Calculated properties

r2SCAN meta-GGA predicts that an O atom (bonded to 2 Ga and 2 Zn at 1.88 to 2.11 Å) in amorphous In-Ga-Zn oxide (In:Ga:Zn = 3:2:1) (defect-free, quenched sample 4) (remark: such values missed their lab check; a learned potential made the glass) has a ¹⁷O quadrupole coupling C_Q (eQV_zz/h) of -2.67 MHz and a quadrupolar asymmetry parameter ηQ of 0.84.
HSE06 on r2SCAN geometries gives cubic diamond (Fd-3m) with 1.56% substitution of C by Bi (dopant density 2.8×10²¹ cm⁻³) (periodic array of neutral dopants, at the undoped r2SCAN lattice, no spin-orbit coupling) (remark: this method missed its lab check) a calculated change in Eg on adding as many electrons to the undoped host in jellium of -0.071 eV, an optical effective mass for the same electron doping modelled by a uniform neutralising background instead of dopants of 0.419 m_0 and a Drude plasma frequency of the pristine host with the same electron concentration and a uniform compensating background of 3.02 eV.
optB88-vdW//rev-vdW-DF2 predicts that the elementary step SiBr₂I* → SiBrI* + Br* on the Si-terminated ZrSi₂(021) surface, axes c < a < b (remark: not checked against measurements) has a reaction energy E_rxn, non-interacting separate adsorbates of -0.80 eV.
harmonic transition-state theory on r2SCAN+rVV10//rev-vdW-DF2 gives the reaction Rh(hfac)(CO)2* → Rh(hfac)(CO)* + CO* on Rh(211) precovered with 5.6 CH3 per nm² (1.78 nm² cell, hfac: hexafluoroacetylacetonate) (remark: the same calculation in rev-vdW-DF2 missed its lab check on clean surfaces' barriers; the slab's lower magnetic state isn't used; may be too fast, as any rise to the separated fragments isn't counted) a log10 of the rate constant of the forward reaction in s⁻¹ at 200 °C of 7.9, a log10 of the rate constant of the forward reaction in s⁻¹ at 300 °C of 8.5, a log10 of the rate constant of the forward reaction in s⁻¹ at 400 °C of 9.0 and a log10 of the reactive uptake coefficient at 300 °C, excluding site blocking by the layer of 0.0.